{"formula": "tetragonal LaRu2As2", "sg": "I4/mmm", "xc": "DFT (PBE)", "remark": "doubtful: it includes the strain energy of another functional's geometry", "formation enthalpy [eV/atom]": -0.74}
{"formula": "cubic dimagnesium germanide", "case": "In_Ge defect, sublattice concentration 1/16", "xc": "DFT (PBEsol)", "substitutional energy [eV]": 1.14}
{"formula": "NbWS2Se2", "sg": "Pm", "xc": "SCAN", "remark": "doubtful: it includes the strain energy of another functional's geometry", "formation enthalpy [eV/atom]": -0.84}
{"formula": "Sc2In2AlN5", "sg": "Imm2", "xc": "SevenNet-0 (machine-learned potential)", "formation enthalpy [eV/atom]": -0.83}
{"formula": "monoclinic Li4Nb3Mn3Te2O16", "sg": "Cm", "xc": "r2SCAN meta-GGA", "remark": "not the ground state", "maximum atom-resolved spin moment [μB]": 4.103}
{"formula": "rhombohedral ordered Mg0.5Zn0.5O", "sg": "R-3m", "case": "neutral Vac_Zn defect, biaxially strained by +2.4% in the (0001) plane ({111} in cubic notation), cell of 28 atoms", "xc": "DFT (PBEsol)", "mean outward NN displacement Δr around the defect [angstrom]": 0.159, "maximum host-atom displacement [angstrom]": 0.164}
{"formula": "NiCu2", "sg": "Immm", "case": "(010) surface, 10.6 Å film", "xc": "vdW-DF-cx", "remark": "doubtful: it includes the strain energy of another functional's geometry", "surface energy [J m-2]": 2.56}
{"formula": "cubic Pd (palladium)", "sg": "Fm-3m", "case": "(111) slab, 8.9 Å thick layer", "xc": "PW91", "density of states within about 0.2 eV of the Fermi energy [states/eV per atom]": 2.171}